DFT results

## Li3Sr2PaSe6 [C2/m]
r2SCAN+rVV10 results
number of electrons in occupied 6d states per Pa atom: 2.8
number of electrons in occupied 5f states per Pa atom: 1.7
VBM-referenced center of mass of the occupied Pa 5f partial DOS: -0.79 eV
number of electrons in occupied 4p states per Se atom: 4.9
VBM-referenced center of mass of the occupied Se 4p partial DOS: -1.39 eV

## Sc6InP2Se3 [C2/m]
r²SCAN results
number of electrons in occupied 3d states per Sc atom: 1.9
Sc 3d-band center vs. EF (occupied states): -2.87 eV
number of electrons in occupied 5s states per In atom: 1.3
In 5s-band center vs. EF (occupied states): -5.74 eV
number of electrons in occupied 5p states per In atom: 2.6
In 5p-band center vs. EF (occupied states): -1.60 eV

## LaRh2GaSi [P4/nmm]
r²SCAN results
number of electrons in occupied 5d states per La atom: 2.1
La 5d-band center vs. EF (occupied states): -2.90 eV
number of electrons in occupied 4f states per La atom: 0.2
La 4f-band center vs. EF (occupied states): -2.04 eV
number of electrons in occupied 4d states per Rh atom: 8.4
Rh 4d-band center vs. EF (occupied states): -2.96 eV

## Co7Pt6 [R-3m]
r²SCAN results
number of electrons in occupied 3d states per Co atom: 7.7
Co 3d-band center vs. EF (occupied states): -3.28 eV
number of electrons in occupied 5d states per Pt atom: 9.0
Pt 5d-band center vs. EF (occupied states): -3.67 eV

## La12Co6Ni [Im-3]
r²SCAN results
number of electrons in occupied 5d states per La atom: 2.3
La 5d-band center vs. EF (occupied states): -1.51 eV
number of electrons in occupied 4f states per La atom: 0.2
La 4f-band center vs. EF (occupied states): -1.16 eV
number of electrons in occupied 3d states per Co atom: 7.9
Co 3d-band center vs. EF (occupied states): -1.73 eV

## NaAc2InTe4 [P2/m]
r2SCAN+rVV10 results
number of electrons in occupied 5s states per Te atom: 1.7
VBM-referenced center of mass of the occupied Te 5s partial DOS: -10.85 eV
number of electrons in occupied 5p states per Te atom: 4.6
VBM-referenced center of mass of the occupied Te 5p partial DOS: -2.47 eV

## SrCa2PbBr8 [P2/m]
r2SCAN+rVV10 results
number of electrons in occupied 6s states per Pb atom: 2.0
VBM-referenced center of mass of the occupied Pb 6s partial DOS: -6.28 eV
number of electrons in occupied 6p states per Pb atom: 1.3
number of electrons in occupied 4p states per Br atom: 5.7
VBM-referenced center of mass of the occupied Br 4p partial DOS: -1.58 eV

## C9H14EuN3O10S3 [P-1]
r2SCAN+rVV10 results
number of electrons in occupied 3p states per S atom: 3.8
VBM-referenced center of mass of the occupied S 3p partial DOS: -2.40 eV

## C14H18CdO12S2 [P-1]
r2SCAN+rVV10 results
number of electrons in occupied 2p states per O atom: 4.8
VBM-referenced center of mass of the occupied O 2p partial DOS: -4.04 eV
number of electrons in occupied 3p states per S atom: 2.4
VBM-referenced center of mass of the occupied S 3p partial DOS: -4.95 eV

## ZrTaMnFe [F-43m]
r²SCAN results
number of electrons in occupied 4d states per Zr atom: 3.2
Zr 4d-band center vs. EF (occupied states): -2.57 eV
number of electrons in occupied 5d states per Ta atom: 4.0
Ta 5d-band center vs. EF (occupied states): -2.51 eV
number of electrons in occupied 3d states per Mn atom: 6.0
Mn 3d-band center vs. EF (occupied states): -1.57 eV

## Sc4InC2S [P-6m2]
r²SCAN results
number of electrons in occupied 3d states per Sc atom: 1.7
Sc 3d-band center vs. EF (occupied states): -2.46 eV
number of electrons in occupied 5s states per In atom: 1.3
In 5s-band center vs. EF (occupied states): -4.79 eV
number of electrons in occupied 5p states per In atom: 2.3
In 5p-band center vs. EF (occupied states): -1.74 eV

## Hf9InAl2 [P4/mmm]
r²SCAN results
number of electrons in occupied 3p states per Al atom: 2.4
Al 3p-band center vs. EF (occupied states): -2.65 eV

## Cs4AuHCl2 [P2/m]
r2SCAN+rVV10 results
number of electrons in occupied 3p states per Cl atom: 5.8
VBM-referenced center of mass of the occupied Cl 3p partial DOS: -2.55 eV

## K4NpO5 [P-1]
r2SCAN+U results
number of electrons in occupied 3p states per K atom: 6.0
VBM-referenced center of mass of the occupied K 3p partial DOS: -12.30 eV
number of electrons in occupied 6d states per Np atom: 1.7
VBM-referenced center of mass of the occupied Np 6d partial DOS: -2.55 eV
number of electrons in occupied 5f states per Np atom: 3.5
VBM-referenced center of mass of the occupied Np 5f partial DOS: -1.07 eV

## Y2Pd3AgSn4 [P-4m2]
r²SCAN results
number of electrons in occupied 4d states per Y atom: 2.0
Y 4d-band center vs. EF (occupied states): -2.04 eV
number of electrons in occupied 4d states per Pd atom: 9.3
Pd 4d-band center vs. EF (occupied states): -3.48 eV
number of electrons in occupied 4d states per Ag atom: 9.7
Ag 4d-band center vs. EF (occupied states): -5.35 eV

## CaLa2Pt4Ga3 [P-4m2]
r²SCAN results
number of electrons in occupied 4s states per Ga atom: 1.3
Ga 4s-band center vs. EF (occupied states): -6.77 eV
number of electrons in occupied 4p states per Ga atom: 2.3
Ga 4p-band center vs. EF (occupied states): -3.00 eV

## Rh2PdZn4 [I4/mmm]
r²SCAN results
number of electrons in occupied 4d states per Rh atom: 8.8
Rh 4d-band center vs. EF (occupied states): -2.16 eV
number of electrons in occupied 4d states per Pd atom: 9.6
Pd 4d-band center vs. EF (occupied states): -3.38 eV
number of electrons in occupied 3d states per Zn atom: 10
Zn 3d-band center vs. EF (occupied states): -7.07 eV

## ordered ScMg0.5Zn2.5 [Amm2]
r²SCAN results
number of electrons in occupied 3d states per Sc atom: 2.4
Sc 3d-band center vs. EF (occupied states): -1.53 eV
number of electrons in occupied 3d states per Zn atom: 10
Zn 3d-band center vs. EF (occupied states): -7.40 eV

## HfTaMoIr [F-43m]
r²SCAN results
number of electrons in occupied 5d states per Ir atom: 7.8
Ir 5d-band center vs. EF (occupied states): -4.04 eV

## Zr8ZnSn2 [C2/m]
r²SCAN results
number of electrons in occupied 5p states per Sn atom: 3.0
Sn 5p-band center vs. EF (occupied states): -2.86 eV

## Ce2NpN4 [Pbam]
r²SCAN results
number of electrons in occupied 5d states per Ce atom: 1.5
Ce 5d-band center vs. EF (occupied states): -3.43 eV
number of electrons in occupied 4f states per Ce atom: 1.0
Ce 4f-band center vs. EF (occupied states): -0.98 eV
number of electrons in occupied 6d states per Np atom: 1.8
Np 6d-band center vs. EF (occupied states): -3.84 eV

## WRu4Ga3 [R-3m]
r²SCAN results
number of electrons in occupied 4p states per Ga atom: 2.1
Ga 4p-band center vs. EF (occupied states): -4.18 eV

## Cs2RhCl2F4 [I4/mmm]
r²SCAN results
number of electrons in occupied 2p states per F atom: 5.6
VBM-referenced center of mass of the occupied F 2p partial DOS: -3.72 eV

## monoclinic TlGaS2
r2SCAN+rVV10 results
number of electrons in occupied 6s states per Tl atom: 1.9
VBM-referenced center of mass of the occupied Tl 6s partial DOS: -4.25 eV
number of electrons in occupied 6p states per Tl atom: 0.8
number of electrons in occupied 4s states per Ga atom: 0.9
VBM-referenced center of mass of the occupied Ga 4s partial DOS: -7.77 eV
number of electrons in occupied 4p states per Ga atom: 1.7

## KVP2O7 [P2_1/c]
r2SCAN+U results
number of electrons in occupied 2p states per O atom: 5.0
VBM-referenced center of mass of the occupied O 2p partial DOS: -4.53 eV

## Y2CuSn [Amm2]
r²SCAN results
number of electrons in occupied 5p states per Sn atom: 3.4
Sn 5p-band center vs. EF (occupied states): -2.20 eV

## Li3Ce3HfS8 [R-3m]
r²SCAN results
number of electrons in occupied 5d states per Ce atom: 1.7
number of electrons in occupied 4f states per Ce atom: 1.2
VBM-referenced center of mass of the occupied Ce 4f partial DOS: -0.33 eV
number of electrons in occupied 5d states per Hf atom: 2.5
number of electrons in occupied 3p states per S atom: 4.8
VBM-referenced center of mass of the occupied S 3p partial DOS: -3.31 eV

## U(HPO3)2 [P-3m1]
r2SCAN+rVV10 results
number of electrons in occupied 3p states per P atom: 1.4
VBM-referenced center of mass of the occupied P 3p partial DOS: -7.65 eV
number of electrons in occupied 2p states per O atom: 4.9
VBM-referenced center of mass of the occupied O 2p partial DOS: -5.08 eV

## Sc5Pt2As [I4/mcm]
r²SCAN results
number of electrons in occupied 4p states per As atom: 4.1
As 4p-band center vs. EF (occupied states): -3.48 eV

## GdPt2In [P6_3/mmc]
r²SCAN results
number of electrons in occupied 5d states per Gd atom: 2.1
Gd 5d-band center vs. EF (occupied states): -2.92 eV
number of electrons in occupied 4f states per Gd atom: 7.1
Gd 4f-band center vs. EF (occupied states): -5.12 eV
number of electrons in occupied 5d states per Pt atom: 9.0
Pt 5d-band center vs. EF (occupied states): -3.22 eV

## BaNiZr2N4 [Cmcm]
r²SCAN results
number of electrons in occupied 5p states per Ba atom: 5.9
Ba 5p-band center vs. EF (occupied states): -12.59 eV
number of electrons in occupied 3d states per Ni atom: 8.4
Ni 3d-band center vs. EF (occupied states): -2.89 eV
number of electrons in occupied 4d states per Zr atom: 2.1
Zr 4d-band center vs. EF (occupied states): -3.72 eV

## Ni3Pd3Pt2 [Immm]
r²SCAN results
number of electrons in occupied 3d states per Ni atom: 8.7
Ni 3d-band center vs. EF (occupied states): -2.06 eV
number of electrons in occupied 4d states per Pd atom: 9.3
Pd 4d-band center vs. EF (occupied states): -3.18 eV
number of electrons in occupied 5d states per Pt atom: 9.0
Pt 5d-band center vs. EF (occupied states): -3.47 eV